HSE06 run on KNaAu2S4 (P4/mnc) finished: calculated least direct gap = 2.20 eV
HSEsol run on tetragonal CsAuBr₃ perovskite (No. 139) finished: calculated least direct gap = 1.24 eV, calculated band gap with spin-orbit coupling = 1.19 eV, density = 5.56 g/cm³, energy above competing phases = -34 meV/atom [experiment: band gap 1.6 eV]
HSE06 run on NaH₄BO₄ (No. 9) finished: calculated least direct gap = 6.91 eV
r2SCAN run on BaBi₂O₄ (No. 11) finished: calculated least direct gap = 2.41 eV
HSE06 run on FeOF (No. 31) finished: calculated least direct gap = 4.00 eV
r2SCAN run on Mn₅O₆(P₂O₇) (No. 2) finished: calculated least direct gap = 0.64 eV
r2SCAN+U run on LiNiFeO₃ (No. 12) finished: calculated least direct gap = 1.80 eV
HSEsol run on tetragonal TmAgTe₂ (remark: 4f levels left out) finished: calculated least direct gap = 1.45 eV
HSE06 run on IrSeI (No. 12) finished: calculated least direct gap = 1.64 eV
HSE06 run on Tl3TaTe4 (I-43m) finished: calculated least direct gap = 2.00 eV
HSE06 run on Ba2AuI5 (C2/m) finished: calculated least direct gap = 4.33 eV, density = 4.46 g/cm³, energy above competing phases = 31 meV/atom
r2SCAN+rVV10 run on scheelite-type RbRuO₄ finished: calculated least direct gap = 0.35 eV
HSE06 run on B₂O₃ (No. 43) finished: calculated least direct gap = 7.92 eV, density = 1.77 g/cm³ [experiment: B2O3 (amorphous): density 1.84 g/cm³ (glass, relative density)]
HSE06 run on BaSr5O6 (P4/mmm) finished: calculated least direct gap = 3.65 eV, density = 5.20 g/cm³, energy above competing phases = 21 meV/atom
PBE0 run on SrSiF₆ (No. 216) finished: calculated least direct gap = 10.87 eV, density = 3.41 g/cm³, energy above competing phases = 38 meV/atom
PBE run on AgCl₉ (No. 1) finished: calculated least direct gap = 1.41 eV
HSE06 run on TlNbWO₆ (No. 46) finished: calculated least direct gap = 4.46 eV, density = 6.75 g/cm³, energy above competing phases = -26 meV/atom
HSE06 run on Li2ZrS3 (C2/c) finished: calculated least direct gap = 2.05 eV
HSE06 run on Li₅NI₂ (No. 71) finished: calculated least direct gap = 3.55 eV
HSE06 run on K2Mg2BiSb (P4/nmm) finished: calculated least direct gap = 1.30 eV
HSE06 run on PbSn₂Br₆ (No. 148) finished: calculated least direct gap = 2.90 eV
HSE06 run on CaIn₂S₄ (No. 166) finished: calculated least direct gap = 1.57 eV, density = 3.51 g/cm³, energy above competing phases = 16 meV/atom [experiment: CaIn2S4 (Fd-3m): optical gap 2.03 eV (powder, direct, hydrothermal microspheres, UV-Vis DRS Tauc plot); CaIn2S4 (spinel, Fd-3m): density 4.1 g/cm³]
HSE06 run on ordered BaAs₀.₅P₂.₅ (No. 8) finished: calculated least direct gap = 0.36 eV
HSE06 run on CsCuBr2 (C2/c) finished: calculated least direct gap = 3.68 eV